HSE gives Sb at the S position (Sb(S)) in Y2SSe2 in Cmcm (1 in 6) (remark: doubtful) a total spin magnetic moment of the cell of 0.000 Bohr magnetons and a maximum atom-resolved spin moment of 0.000 Bohr magnetons.